Task: estimate the DFT-HSE06 result for Lu on Hf's site next to Sc on Hf's site in monoclinic HfO2 in P21/c (charge -1, spin 1/2, about C1 symmetry, nucleus: Hf with 7 O at 2.04 to 2.23 Å, 2.2 Å from the atom with the most spin) (remark: this charge is never the stable one; the isotropic part lacks core polarization).
Answer: A_iso(¹⁷⁷Hf) -16.5 MHz and axial part (A∥ − A_iso)/2 of the ¹⁷⁷Hf hyperfine tensor -0.70 MHz